Simulation summary

Task: estimate the r²SCAN result for ReAlGe [I4mm, #107].
Answer: formation energy -0.26 eV/atom

Task: estimate the r2SCAN+rVV10 result for ordered Hg0.5Cd0.5Se [I-42d, #122] (spin polarization neglected).
Answer: formation energy -0.43 eV/atom

Task: estimate the r²SCAN result for Ca3Ga2Ge2 [Immm, #71].
Answer: volume 24.0 Å³/atom

Task: estimate the r2SCAN+rVV10 result for TlGeAsTe [Pmn21, #31].
Answer: net magnetic moment 0.00 μB/atom

Q: What does PBE give for RbTl2LuF6 [P21/c, #14]?
A: The net magnetic moment is 0.00 μB/atom.

Q: What does DD-r2SCANH with spin-orbit coupling give for strontium fluoroiodide (SrIF) [P4/nmm, #129]?
A: The theoretical band gap is 6.62 eV.

Q: What does r²SCAN give for Cu2HfTeS2 [C2/m, #12]?
A: The theoretical band gap is 0.00 eV.

Task: estimate the HSE06 result for Cu2TiO3 [C2/m, #12].
Answer: theoretical least direct gap 2.92 eV and density 4.69 g/cm³

Task: estimate the r²SCAN result for LiRaSF [Cmcm, #63].
Answer: net magnetic moment 0.00 μB/atom

Q: What does r2SCAN+rVV10 give for IrAsTe [P213]?
A: The volume is 19.7 Å³/atom.

Task: estimate the r²SCAN result for Li2MoNF5 [P1, #1].
Answer: density 3.15 g/cm³, energy above competing phases 27 meV/atom and cohesive energy 4.57 eV/atom

Q: What does r²SCAN give for YFeS2 [I4122, #98]?
A: The net magnetic moment is 0.00 μB/atom.